Computed values

MgNi4O5 in R-3m, neutral antisite magnesium on the nickel sublattice (site 2 of 2), 40-atom simulation cell, with respect to the elemental phases | PBEsol (remark: doubtful) | formation energy -4.42 eV
YSc2InN4 in C2/m, neutral vacancy on the nitrogen sublattice (next to 2 In, 3 Sc and 1 Y), 32-atom simulation cell, with respect to the elemental phases | SevenNet-l3i5 (machine-learned potential) | formation energy 2.09 eV
LaYAl2O6 in R32, neutral vacancy on the yttrium sublattice, 40-atom simulation cell, with respect to the elemental phases | SevenNet-l3i5+D3(BJ) (machine-learned potential) | formation energy 11.88 eV
zinc-blende AlAs in F-43m, neutral Li interstitial, 32-atom cell, As-rich | PBE | formation energy 0.50 eV
Al3B5N8 in Cm, neutral vacancy on the boron sublattice (site 4 of 5), 32-atom simulation cell, with respect to the elemental phases | PBEsol (remark: doubtful) | formation energy 7.20 eV
MgCd2Zn3O6 in P3m1, neutral zinc self-interstitial, 36-atom simulation cell, with respect to the elemental phases | PBE+D4 (remark: doubtful: it includes the strain energy of another functional's geometry) | formation energy 1.47 eV
WMoC in I-4m2, neutral vacancy on the carbon sublattice (next to 4 Mo and 2 W), 30-atom simulation cell, with respect to the elemental phases | PET-OMAD-S (machine-learned potential) | formation energy 0.68 eV
tausonite (strontium titanium trioxide), neutral vacancy on the titanium sublattice, 40-atom simulation cell, with respect to the elemental phases | optB88-vdW (remark: doubtful: it includes the strain energy of another functional's geometry) | formation energy 14.99 eV
In2GaAl2P5 in Cm, neutral vacancy on the indium sublattice (site 2 of 2), 30-atom simulation cell, with respect to the elemental phases | PBEsol (remark: doubtful) | formation energy 3.68 eV
Ge3Si3N8 in Imm2, neutral vacancy on the nitrogen sublattice (site 3 of 4), 28-atom simulation cell, with respect to the elemental phases | PBE | formation energy 2.81 eV
BaTiO3 in Pm, neutral Ba vacancy, 30-atom cell, from the pure elements | r2SCAN (remark: doubtful: it includes the strain energy of another functional's geometry) | formation energy 9.93 eV
TiSiN2O in Cc, neutral vacancy on the nitrogen sublattice (next to 2 Si and 1 Ti), 30-atom simulation cell, with respect to the elemental phases | PET-OMat-S+D3(BJ) (machine-learned potential) | formation energy 4.00 eV
PtSe2 (platinum(IV) selenide), neutral antisite platinum on the selenium sublattice in a sheet, supercell of 36 atoms, under selenium-rich conditions | PBE | formation energy 3.13 eV
Si5C4Ge in Cm, neutral Si vacancy (site 4 of 5), 30-atom cell, from the pure elements | PET-OMat-S (machine-learned potential) | formation energy 4.47 eV
Hf3TiO8 in I-42m, neutral hydrogen interstitial, 24-atom simulation cell, with respect to the elemental phases | r2SCAN (remark: doubtful: it includes the strain energy of another functional's geometry) | formation energy 2.04 eV
GeSi2N4 in Cc, neutral vacancy on the silicon sublattice (site 1 of 2), 28-atom simulation cell, with respect to the elemental phases | PET-OMat-S (machine-learned potential) | formation energy 9.73 eV
Ge4SSe7 in C2, neutral S-on-Se antisite (site 3 of 4), 36-atom cell, from the pure elements | PBEsol (remark: doubtful: it includes the strain energy of another functional's geometry) | formation energy -0.12 eV
LaB4C2 in Amm2, neutral vacancy on the carbon sublattice, 28-atom simulation cell, with respect to the elemental phases | PBE | formation energy -0.08 eV
Y2TaNbO8 in P2, neutral O vacancy (site 3 of 4), 24-atom cell, from the pure elements | SevenNet-l3i5 (machine-learned potential) | formation energy 6.55 eV
TiS2 (titanium disulphide) in P-3m1, neutral oxygen interstitial, supercell of 27 atoms, under sulfur-rich conditions | PBE+D3(BJ) | formation energy -0.32 eV
La2YLuO6 in P3m1, neutral Lu-on-La antisite (site 1 of 2), 30-atom cell, from the pure elements | r2SCAN (remark: doubtful: it includes the strain energy of another functional's geometry) | formation energy -0.42 eV
Sn3SiO8 in R-3, neutral H interstitial, 24-atom cell, from the pure elements | PBEsol | formation energy 0.73 eV
Al2Te3 (dialuminum tritelluride) in R3, neutral vacancy on the tellurium sublattice (site 1 of 4), supercell of 30 atoms, under aluminum-rich conditions | SevenNet-0+D3(BJ) (machine-learned potential) | formation energy 0.94 eV
As2S3, neutral As vacancy (site 3 of 4) in a sheet, 20-atom cell, S-rich | r2SCAN (remark: doubtful: it includes the strain energy of another functional's geometry) | formation energy 1.27 eV
MgZn5O6 in P3m1, neutral vacancy on the oxygen sublattice (site 2 of 6), 36-atom simulation cell, with respect to the elemental phases | PBEsol | formation energy 3.85 eV
NaBiF6 (sodium hexafluorobismuthate) in Fm-3m, neutral vacancy on the bismuth sublattice, 32-atom simulation cell, with respect to the elemental phases | PBEsol | formation energy 16.58 eV
Ba2SrP2O8 in R-3m, neutral helium interstitial, 26-atom simulation cell, with respect to the elemental phases | MACE-MPA-0 (machine-learned potential) | formation energy 0.44 eV
2H-moly disulfide in P63/mmc, neutral sulfur self-interstitial, supercell of 24 atoms, under sulfur-rich conditions | SevenNet-l3i5 (machine-learned potential) (remark: doubtful: it includes the strain energy of another functional's geometry) | formation energy 2.88 eV
Ru in Fm-3m, neutral Ru vacancy, 27-atom cell, from the pure elements | GFN1-xTB (tight binding) | formation energy 0.67 eV
GeSi5N8 in I-4, neutral vacancy on the silicon sublattice (site 2 of 2), 28-atom simulation cell, with respect to the elemental phases | PET-OMat-S (machine-learned potential) | formation energy 9.73 eV
HfZr3O8 in Amm2, neutral O vacancy (site 4 of 6), 24-atom cell, from the pure elements | revTPSS (remark: doubtful: it includes the strain energy of another functional's geometry) | formation energy 5.93 eV
WMoN2 in P3m1, neutral vacancy on the molybdenum sublattice, 36-atom simulation cell, with respect to the elemental phases | PBEsol (remark: doubtful) | formation energy 2.05 eV